DFT results

According to r²SCAN, a Si vacancy with 3 N in place of 3 C beside it near the interface of nitrided SiO2 on the polar faces of 4H-SiC (nitrided SiO₂/4H-SiC interface 1 (Si face, (0001)), 3.2 Å into the 4H-SiC) (remark: one site in one model; shallow levels aren't counted) has a trap charge state in equilibrium with EF at Ev of 4H-SiC of 1 e and a stable defect charge in the n-type limit (EF = E_CBM) of 4H-SiC of -1 e.